At the transition-state theory on optB88-vdW//r²SCAN+rVV10 level, the reaction [C6H4N3]* + Hf(NMe2)4 → NMe2* + [C6H4N3]Hf(NMe2)3* (Hf(NMe2)4 = tetrakis(dimethylamido)hafnium) at a full inhibitor layer of benzotriazole (bound by benzotriazole → C6H4N3* + ½ H2; 4.7 per nm²), less one molecule per cell, on bare Cu(111) (1.48 nm² cell, gas at 10 Pa) (remark: not checked against measurements; an unconfirmed saddle; the product can fall back, so it assumes a further step that takes 1 s; with estimated vibrations) shows a log10 of the net turnover frequency in s⁻¹ at 150 °C, neglecting competing reactions of -23.4, a log10 of the net turnover frequency in s⁻¹ at 250 °C, neglecting competing reactions of -22.4 and a log10 of the net turnover frequency in s⁻¹ at 350 °C, neglecting competing reactions of -21.8.

At the HSE06 + transition-state theory with a kT/h prefactor level, missing O atom near the interface of an Al2O3 film on Ge(001) (0.4 Å into the amorphous Al2O3 from interface 1, the upper (001) face of Ge against Al2O3, total charge 0, reaction: among the atoms of the O vacancy + H2, a step that breaks Ge-H, Ge-H and Al-O and forms Ge-H, Ge-H, Ge-O, O-Al, Al-O and Al-H) (remark: one path at one site in one model; a more direct path may be much lower; not checked against measurements) shows a base-10 logarithm of the zero-point-corrected forward rate in s⁻¹ at 125 °C of -3.0, a base-10 logarithm of the zero-point-corrected forward rate in s⁻¹ at 400 °C of 3.7, a log10 of the ZPE-corrected reverse rate constant in s⁻¹ at 125 °C of 4.0 and a log10 of the ZPE-corrected reverse rate constant in s⁻¹ at 400 °C of 7.9.

At the HISS + transition-state theory with a kT/h prefactor level, an As DB (AsGaIn back-bonded) near Al2O3/In0.5Ga0.5As(001) with As termination (1.3 Å into the In0.5Ga0.5As from interface 1, the upper As-terminated (001) face of In0.5Ga0.5As against Al2O3, total charge +1, reaction: As-H + H on an anion → bare As + H2) (remark: one path at one site in one model; a lower spin state wasn't relaxed; not checked against measurements) shows a log10 of the ZPE-corrected reverse rate constant in s⁻¹ at 125 °C of -4.1 and a log10 of the ZPE-corrected reverse rate constant in s⁻¹ at 400 °C of 3.1.

At the r2SCAN level, a Zn atom (bonded to 5 O; to 4 O without the defect; 2.46 Å from the defect) at interstitial H (charge +1; as a hydroxyl; nearest metals Zn at 2.4 Å, In at 2.4 Å, Zn at 2.5 Å, Zn at 2.7 Å and Zn at 2.7 Å) in a-In–Ga–Zn–O with cation ratio In:Ga:Zn = 1:3:2 (remark: not checked against measurements; a learned potential made the glass; without the cell's charged background, about 0.2 eV higher per unit of positive charge; with the core hole its sign may differ) shows a Zn 1s BE shift (initial state only) vs. mean Zn BE of the defect-free film of -0.15 eV and a ΔEB(Zn 1s, initial state) with respect to the same site in the defect-free cell of 0.21 eV.